compound; method; formation energy relative to the atom in crystalline Si [eV]; energy change in the hop [eV]
Si jump around site 24 (Si-O-Si bond angles of 148° and 119°) along O-Si⁴⁺-O in Si(001)/SiO2 interface model A; PET-MAD (a learned potential); 4.06; -0.275